Computed values

[DFT-r2SCAN] NiSi2 (fluorite, C1), Σ11 (113)[1-10] symmetric tilt GB, Ni on Si site, one antisite atom per 0.72 nm² (remark: not checked against measurements): segregation energy from a substitutional site in bulk NiSi2 (negative if bound) (most stable site) = 0.24 eV